Calculated properties

crystal, symmetry, system, theory, work function φ [eV]
ZrCoCu(121), "Imma, no. 74", -, r²SCAN, 3.96
ScHf5N4(201), "C2/m, no. 12", -, r²SCAN, 3.99
SrIr2O6(001), "Pnma, no. 62", -, r²SCAN, 5.16
Y3Co2Ga9, Immm, (001) surface, r²SCAN, 3.70